Crystal; Space group; System; Functional; E_surf [J m-2]
Sb4Te3; #166; (0001) slab; r²SCAN+D4; 0.14